First-principles data

PET-MAD-S 1.6 (machine-learned potential) predicts that TaNbP4 (Cm, monoclinic) has a formation energy from the elements of -0.8 eV per atom.

In experiments on bulk ZrO2 (phase not stated), the band gap is 5.8 eV (indirect). HSE06@PBE predicts that the (1 0 0) facet of rutile-type ZrO2 (9.8 Å film) has a computed electronic band gap of 5.9 eV.

DFT (PBEsol) gives silicon substituting for aluminum (site 3 of 3) in Al7Te10 (R32, rhombohedral) (1 in 14) a substitution energy E_sub of 1.7 eV.

DFT (PBE) gives the (0 1 0) facet of PtPdSi2 (Pmc21, orthorhombic) (18.3 Å film) a nearest-neighbor distance averaged over all atoms of 2.425 Å, a slab thickness between the outermost nuclei of 17.00 Å and a shortest nearest-neighbor distance of 2.382 Å.

WC predicts that KNa2Cl3 (Immm, orthorhombic) has a compression modulus of 22 GPa.

DFT-LDA predicts that the neutral germanium vacancy in α-quartz GeO2 (27-atom cell) (remark: doubtful) has a net magnetic moment of the simulation cell (spin only) of 4 μ_B.

rev-vdW-DF2 gives sulfur substituting for selenium in Mo2SeTe3 (P3m1, trigonal) (1 in 4) a unit-cell edge length a of 3.466 Å, a c-axis length of 13.76 Å, a mean dopant-site bond length (CN = 3) of 2.443 Å and a relative change in mean atomic volume of -0.788 %.

PBE0@PBE predicts that the (1 0 0) facet of GaB2As3 (Imm2, orthorhombic) (3.6 Å film) has an ionisation energy of 6.1 eV.